| Crystal | Symmetry | Method | Result |
|---|---|---|---|
| RbScTe2 | P-3m1 | PBEsol | hole effective mass m_h* harmonically averaged over directions 0.262 mₑ; isotropic shear modulus μ (Hill approximation) 18.76 GPa; E_VRH 47.22 GPa; c11 55.54 GPa; c12 20.21 GPa |
| AlGaYAs3 | C2221, #20 | PBEsol | hole effective mass m_h* harmonically averaged over directions 1.037 mₑ |